{"formula": "YScSe2", "sg": "R-3m", "case": "S substituting for Se, 1 in 14", "xc": "LDA", "DOS within ~0.4 eV of EF [states/eV per atom]": 0.528}
{"formula": "Cs2K2ZnSb2", "sg": "R-3m", "case": "Ge substituting for Sb, 1 in 8", "xc": "r²SCAN", "a [Å]": 6.339, "lattice parameter c [Å]": 28.52, "⟨dNN⟩ at the dopant site [Å]": 2.352, "volumetric strain based on volume per atom [%]": -0.555}